DFT results

Within LDA, a neutral N monovacancy (V_N) (next to 4 Al) in GaAl2BN4 in No. 6 (supercell size: 32 atoms) is found to have a computed largest eigenvalue gap in the neighborhood of the Fermi level of 2.182 eV and a computed occupied-unoccupied gap of 0.000 eV.
Within r2SCANh, benitoite-type BaTiSi3O9 is found to have a computed largest eigenvalue gap in the neighborhood of the Fermi level of 4.599 eV and a computed occupied-unoccupied gap of 4.599 eV.
A Li-for-Ge substitution (Li_Ge) (site 1 of 2) in ScGe2SbTe5 in No. 156 (doped with 7.14% lithium) was studied in LDA, where its computed largest eigenvalue gap in the neighborhood of the Fermi level equals 0.529 eV and its computed occupied-unoccupied gap equals 0.000 eV.
Within r2SCAN+D4, a Sb-for-Te substitution (Sb_Te) in Zn3SeTe2 in No. 119 (substituted fraction x = 1/10) (remark: doubtful: the moment doesn't fit the electron count, so bands are partly filled on this k-mesh) is found to have a computed largest eigenvalue gap in the neighborhood of the Fermi level of 1.401 eV and a computed occupied-unoccupied gap of 0.000 eV.
Within PBE0@PBE, zinc-blende gallium monophosphide in No. 216 is found to have a computed largest eigenvalue gap in the neighborhood of the Fermi level of 2.858 eV and a computed occupied-unoccupied gap of 2.858 eV. When it is measured, the band gap is 2.35 eV.
Within GGA-PBEsol, Cs2SiF6 (cesium silicofluoride) in No. 225 is found to have a computed largest eigenvalue gap in the neighborhood of the Fermi level of 7.202 eV and a computed occupied-unoccupied gap of 7.202 eV.
A neutral Sn-on-Ge antisite (Sn_Ge) (site 4 of 4) in ordered Sn0.2Ge0.8S0.2Te0.8 in No. 8 (supercell size: 30 atoms) was studied in HSE06@PBE (remark: doubtful: the k-points may have missed a band edge, or a crossing of bands), where its computed largest eigenvalue gap in the neighborhood of the Fermi level equals 0.974 eV and its computed occupied-unoccupied gap equals 0.974 eV.
Within revPBE, a neutral In-on-P antisite (In_P) in ordered InP0.5As0.5 in No. 115 (supercell size: 32 atoms) is found to have a computed largest eigenvalue gap in the neighborhood of the Fermi level of 0.216 eV and a computed occupied-unoccupied gap of 0.000 eV.
Within rev-vdW-DF2, a neutral Te-on-Mo antisite (next to 6 Se) in MoSeTe in P-6m2 (24-atom cell) is found to have a computed largest eigenvalue gap in the neighborhood of the Fermi level of 0.304 eV and a computed occupied-unoccupied gap of 0.046 eV.
A neutral In-on-Ga antisite in In2GaPAs2 in Imm2 (30-atom cell) was studied in HSE03, where its computed largest eigenvalue gap in the neighborhood of the Fermi level equals 0.828 eV and its computed occupied-unoccupied gap equals 0.828 eV.
An Al-for-Si substitution (Al_Si) in ordered BeSi0.5Ge0.5As2 in No. 82 (substituted fraction x = 1/5) was studied in PBE+D3(BJ), where its computed largest eigenvalue gap in the neighborhood of the Fermi level equals 0.597 eV and its computed occupied-unoccupied gap equals 0.000 eV.
Within GGA-PBEsol, a neutral Bi monovacancy (V_Bi) in NaBiTi2O6 (BNT) in No. 146 (supercell size: 40 atoms) is found to have a computed largest eigenvalue gap in the neighborhood of the Fermi level of 1.628 eV and a computed occupied-unoccupied gap of 0.077 eV. In the lab, undoped Na0.5Bi0.5TiO3 (alloy, R3c) shows an optical gap of 3.03 eV (ceramic, direct-gap Tauc extrapolation, UV-visible Tauc plot).
ordered Hf0.5Zr0.5Se2 in No. 164 (with +1.5% equibiaxial strain applied parallel to (0001)) was studied in HSE, where its computed largest eigenvalue gap in the neighborhood of the Fermi level equals 0.933 eV and its computed occupied-unoccupied gap equals 0.933 eV.
Within vdW-DF, Ba2TiSnO6 in No. 225 is found to have a computed largest eigenvalue gap in the neighborhood of the Fermi level of 2.820 eV and a computed occupied-unoccupied gap of 2.820 eV.
Within HSE06@PBE, a neutral O monovacancy (V_O) (site 1 of 4) in ordered Mg0.75Zn0.25O in No. 25 (biaxial ε∥ = +0.75% in (010) ({0001} in hexagonal indices), 32 atoms/cell) is found to have a computed largest eigenvalue gap in the neighborhood of the Fermi level of 2.553 eV and a computed occupied-unoccupied gap of 2.553 eV.
SnSi5Ge6 in No. 8 was studied in PBE0@PBE, where its computed largest eigenvalue gap in the neighborhood of the Fermi level equals 1.466 eV and its computed occupied-unoccupied gap equals 1.466 eV.
Within r2SCAN+D3(BJ), Bi2O2Se in I4/mmm is found to have a computed largest eigenvalue gap in the neighborhood of the Fermi level of 0.893 eV and a computed occupied-unoccupied gap of 0.893 eV.
Within GGA-PBEsol, a neutral Ge-on-Si antisite (Ge_Si) (site 7 of 9) in ordered Ge0.1Si0.9 in No. 160 (supercell size: 40 atoms) is found to have a computed largest eigenvalue gap in the neighborhood of the Fermi level of 0.417 eV and a computed occupied-unoccupied gap of 0.417 eV.
A neutral In monovacancy (V_In) in InAlS3 in No. 148 (supercell size: 30 atoms) was studied in PBE0, where its computed largest eigenvalue gap in the neighborhood of the Fermi level equals 1.467 eV, its computed occupied-unoccupied gap equals 0.000 eV, its total magnetization of the cell equals 3 Bohr magnetons and its maximum local spin moment equals 0.405 Bohr magnetons.
Within r²SCAN, a neutral Al-on-Ga antisite (site 1 of 5) in Ga5AlN6 in Cm (24-atom cell) is found to have a computed largest eigenvalue gap in the neighborhood of the Fermi level of 2.643 eV and a computed occupied-unoccupied gap of 2.643 eV.
HfTiO4 in Cm was studied in r²SCAN, where its computed largest eigenvalue gap in the neighborhood of the Fermi level equals 3.499 eV and its computed occupied-unoccupied gap equals 3.499 eV. Experiment gives HfTiO4 (orthorhombic, Pbcn) an optical gap of 3.42 eV (film, annealed, indirect allowed transition, XPS Hf:Ti 0.38:0.62, optical absorption).
A B-for-C substitution (B_C) (site 7 of 8) in ordered Sn0.125Si0.875C in No. 160 (doped with 4.17% boron) was studied in GFN1-xTB (tight binding), where its computed largest eigenvalue gap in the neighborhood of the Fermi level equals 1.638 eV and its computed occupied-unoccupied gap equals 0.000 eV.
Within GGA-PBE, ordered Mg0.4Zn0.6S in No. 8 is found to have a computed largest eigenvalue gap in the neighborhood of the Fermi level of 2.376 eV and a computed occupied-unoccupied gap of 2.376 eV.
Within HSE06@PBE, a neutral Sb-on-As antisite (site 5 of 5) in Ga2Al5As5Sb2 in R3m (42-atom cell) is found to have a computed largest eigenvalue gap in the neighborhood of the Fermi level of 0.887 eV and a computed occupied-unoccupied gap of 0.887 eV.